DFT results

B3PW91 run on NaLiMg₄In₂Se₈ in Pm (remark: doubtful: it includes the strain energy of another functional's geometry) finished: formation energy referenced to the Ama2 phases of NaMg₂InSe₄ and LiMg₂InSe₄ = 4.142 meV per atom